GGA-PBEsol run on Fe2AuGa (space group P4/mmm), on the lattice of Re2AuGa finished: net magnetic moment = 1.24 μB/atom
GGA-PBE run on GdLaO2Te (space group P3m1) finished: net magnetic moment = 1.40 μB/atom
GGA-PBE run on NiIr2Fe (space group P4/mmm) (remark: not the ground state; doubtful) finished: net magnetic moment = 0.84 μB/atom
GGA-PBEsol run on Mn4SeTe3 (space group P-6m2) (remark: not the ground state) finished: net magnetic moment = 1.82 μB/atom
PBE+U run on GdSO4F (space group Pnma) finished: net magnetic moment = 1.00 μB/atom
r²SCAN run on VKRb2F7 (space group P4/mbm) finished: net magnetic moment = 0.09 μB/atom
DFT-LDA run on Sr2MoCrO6 (space group P4/mmm), +2% biaxial strain in the (001) plane, other dimensions held (remark: not the ground state) finished: net magnetic moment = 0.21 μB/atom
r²SCAN run on NiNbO3 (space group P1) finished: net magnetic moment = 0.20 μB/atom
GGA-PBEsol run on VBiBa2O6 (space group P4/mmm) finished: net magnetic moment = 0.04 μB/atom
DFT-LDA run on cubic Co3O4 (remark: not the ground state) finished: net magnetic moment = 0.42 μB/atom
WC run on PdPtTi6 (space group P4/mmm) finished: net magnetic moment = 0.16 μB/atom
GGA-PBE run on CsCl-type CoSi (space group Pm-3m), +2.4% equibiaxial strain in (111) finished: net magnetic moment = 0.31 μB/atom
GGA-PBEsol run on WHfEuKO6 (space group F-43m), P = 6 GPa finished: net magnetic moment = 0.69 μB/atom
PW91 run on Ru5Ti3 (space group Im-3m) finished: net magnetic moment = 0.18 μB/atom
r²SCAN run on BiMnLiF6 (space group P321) finished: net magnetic moment = 0.56 μB/atom
GGA-PBEsol run on Pd5PtMn2 (space group P4/mmm) finished: net magnetic moment = 1.07 μB/atom
GGA-PBEsol run on Al2NiCo (space group Cmcm) finished: net magnetic moment = 0.00 μB/atom
DFT-LDA run on CoSbO4 (space group I-4m2), -1.6% equibiaxial strain in (100) (remark: doubtful) finished: net magnetic moment = 0.11 μB/atom
r²SCAN run on Cr4AlCuS8 (space group F-43m), -1.5% equibiaxial strain in (001) finished: net magnetic moment = 0.86 μB/atom
DFT-LDA run on NiFe7 (space group C2/m), -1% equibiaxial strain in (001) finished: net magnetic moment = 1.78 μB/atom
r2SCAN+rVV10 run on CdCl2-type NiCl2, +2% equibiaxial strain in (0001) finished: net magnetic moment = 0.67 μB/atom
r²SCAN run on Mo2FeCsO8 (space group P-3m1) finished: net magnetic moment = 0.42 μB/atom
GGA-PBEsol run on VO2 (space group P42/mnm), on the lattice of SnO2 finished: net magnetic moment = 0.33 μB/atom
GGA-PBE run on PdCoNi (space group I4mm) finished: net magnetic moment = 0.94 μB/atom
GGA-PBEsol run on BiInCoNi2 (space group P3m1) finished: net magnetic moment = 0.36 μB/atom
PBE+U run on Eu4Ta2O9 (space group P-3m1) finished: net magnetic moment = 1.87 μB/atom
r2SCAN+rVV10 run on NbFeAs2Cl2 (space group P-6m2), +1% equibiaxial strain in (0001) finished: net magnetic moment = 0.35 μB/atom
DFT-LDA run on CoAlO3 (space group Pm-3m) finished: net magnetic moment = 0.21 μB/atom
PBE+D3(BJ) run on HfMo2ReS8 (space group P3m1), -1.5% uniaxial strain along [0001] finished: net magnetic moment = 0.04 μB/atom
DFT-LDA run on ReVS4 (space group P-3m1), +0.5% equibiaxial strain in (0001) finished: net magnetic moment = 0.00 μB/atom
DFT-LDA run on CoRh (space group P-6m2) finished: net magnetic moment = 1.11 μB/atom
GGA-PBE run on Ca3Fe3Sb4 (space group Fdd2) finished: net magnetic moment = 0.00 μB/atom